Computed values

Compound; Symmetry; Case; Functional; Density of states within about 0.2 eV of the Fermi level [states/eV per atom]; Mean Fermi velocity [10⁵ m/s]; Energy relative to the unstrained cell [meV/atom]; Mean in-plane stress, positive in tension [GPa]
TiAl3-type Pd3In; I4/mmm; -3% biaxial strain in the (001) plane, other dimensions held; GGA-PBEsol; 0.469; 5.742; 36.38; -12.96